First-principles data

formula  system  theory  remark  result
wurtzite Zn0.67Mg0.33O with Y on 8.33% of the cation sites and compensating vacancies on 4.17% of the cation sites  stress-free, one quasi-random Zn26Mg16Y4O48 cell  r²SCAN+rVV10  -  CN_eff(Zn) 4.0; average bond length of Zn 1.973 Å; CN_eff(Mg) 4.0; average bond length of Mg 1.968 Å; CN_eff(Y) 4.6; average bond length of Y 2.203 Å
wurtzite ZnO with 33.3% Cd on the cation sublattice  relaxed lattice parameters and positions (zero stress), one Zn$_{32}$Cd$_{16}$O$_{48}$ SQS, no configurational averaging  r²SCAN+rVV10  -  CN_eff(Zn) 4.0; average bond length of Zn 1.975 Å; CN_eff(Cd) 4.0; average bond length of Cd 2.177 Å; CN_eff(O) 3.8; average bond length of O 2.019 Å
Zn-doped tetragonal (P42/nmc) Hf$_{0.5}$Zr$_{0.5}$O$_{2}$ with Zn on 3.12% of cation sites and compensating vacancies on 1.56% of O sites  epitaxially strained to the (111) plane of the polar phase at 0% biaxial strain, in its own lowest-energy orientation, single Zr$_{16}$Hf$_{15}$ZnO$_{63}$ SQS  r²SCAN+rVV10  -  CN_eff(Zn) 3.6; average bond length of Zn 1.966 Å; CN_eff(Hf) 6.5; average bond length of Hf 2.130 Å; CN_eff(Zr) 6.6; average bond length of Zr 2.151 Å
Cd-substituted ZnO in the rocksalt structure (Cd cation-site fraction 4.17%)  relaxed lattice parameters and positions (zero stress), one Zn$_{46}$Cd$_{2}$O$_{48}$ SQS, no configurational averaging  r²SCAN+rVV10  -  CN_eff(Zn) 6.0; average bond length of Zn 2.131 Å; CN_eff(Cd) 6.0; average bond length of Cd 2.253 Å; CN_eff(O) 5.9; average bond length of O 2.134 Å
layered hexagonal (held flat) ZnO with Sr on 25% of the cation sites  stress-free, one quasi-random Zn36Sr12O48 cell  r²SCAN+rVV10  -  CN_eff(Zn) 3.8; average bond length of Zn 2.005 Å; CN_eff(Sr) 4.9; average bond length of Sr 2.395 Å; CN_eff(O) 3.4; average bond length of O 2.041 Å
Cd-substituted ZnO in the rocksalt structure (Cd cation-site fraction 50%)  relaxed lattice parameters and positions (zero stress), one Zn$_{24}$Cd$_{24}$O$_{48}$ SQS, no configurational averaging  r²SCAN+rVV10  an electronic state is unsure  CN_eff(Zn) 5.4; average bond length of Zn 2.133 Å; CN_eff(Cd) 5.8; average bond length of Cd 2.307 Å; CN_eff(O) 5.4; average bond length of O 2.205 Å
Zn-W co-doped m-ZrO$_{2}$ (P21/c), 3.12 cat% Zn and 3.12 cat% W  relaxed lattice parameters and positions (zero stress), one Zr$_{30}$ZnWO$_{64}$ SQS, no configurational averaging  r²SCAN+rVV10  -  CN_eff(Zn) 5.6; average bond length of Zn 2.134 Å; CN_eff(Zr) 6.7; average bond length of Zr 2.139 Å; CN_eff(W) 6.3; average bond length of W 1.971 Å
polar Pca2₁ HfO$_{2}$ containing Zn on 9.38% of cation sites together with compensating O-site vacancies on 4.69% of O sites  relaxed lattice parameters and positions (zero stress), one Hf$_{29}$Zn$_{3}$O$_{61}$ SQS, no configurational averaging  r²SCAN+rVV10  -  CN_eff(Zn) 4.8; average bond length of Zn 2.078 Å; CN_eff(Hf) 6.5; average bond length of Hf 2.120 Å; CN_eff(O) 3.4; average bond length of O 2.117 Å
wurtzite Zn0.67Mg0.33O with Sn on 2.08% of the cation sites and compensating vacancies on 2.08% of the cation sites  stress-free, one quasi-random Zn30Mg16SnO48 cell  r²SCAN+rVV10  -  CN_eff(Zn) 4.0; average bond length of Zn 1.971 Å; CN_eff(Mg) 3.9; average bond length of Mg 1.960 Å; CN_eff(Sn) 4.9; average bond length of Sn 2.030 Å
wz-ZnO with Sn and compensating vacancies on 4.17% and 4.17% of the cation lattice sites, respectively  relaxed lattice parameters and positions (zero stress), one Zn$_{44}$Sn$_{2}$O$_{48}$ SQS, no configurational averaging  r²SCAN+rVV10  -  CN_eff(Zn) 4.0; average bond length of Zn 1.965 Å; CN_eff(Sn) 4.6; average bond length of Sn 2.023 Å; CN_eff(O) 3.8; average bond length of O 1.969 Å
wurtzite-phase ZnO  film orientation (0001), biaxial strain ε = -3%  r²SCAN+rVV10  -  CN_eff(Zn) 4.0; average bond length of Zn 1.948 Å; CN_eff(O) 4.0; average bond length of O 1.948 Å
zinc blende ZnO doped with 16.7% Sr on the cation sites  relaxed lattice parameters and positions (zero stress), one Zn$_{40}$Sr$_{8}$O$_{48}$ SQS, no configurational averaging  r²SCAN+rVV10  -  CN_eff(Zn) 4.0; average bond length of Zn 1.977 Å; CN_eff(Sr) 4.1; average bond length of Sr 2.363 Å; CN_eff(O) 3.6; average bond length of O 1.992 Å
layered hexagonal (held flat) ZnO with Mg on 50% of the cation sites  clamped to the wurtzite phase's (0001) plane at +1% biaxial strain, one quasi-random Zn24Mg24O48 cell  r²SCAN+rVV10  -  CN_eff(Zn) 3.6; average bond length of Zn 1.923 Å; CN_eff(Mg) 4.1; average bond length of Mg 1.943 Å; CN_eff(O) 3.8; average bond length of O 1.934 Å
wurtzite ZnO with Ca on 8.33% of the cation sites  (0001) film at -3% biaxial strain, one quasi-random Zn44Ca4O48 cell  r²SCAN+rVV10  -  CN_eff(Zn) 4.0; average bond length of Zn 1.954 Å; CN_eff(Ca) 4.0; average bond length of Ca 2.177 Å; CN_eff(O) 3.9; average bond length of O 1.962 Å
wurtzite-structure ZnO containing 8.33 at.% lithium and 8.33 at.% indium relative to total cations  relaxed lattice parameters and positions (zero stress), one Zn$_{40}$Li$_{4}$In$_{4}$O$_{48}$ SQS, no configurational averaging  r²SCAN+rVV10  -  CN_eff(Zn) 3.9; average bond length of Zn 1.966 Å; CN_eff(Li) 3.8; average bond length of Li 1.967 Å; CN_eff(In) 4.1; average bond length of In 2.068 Å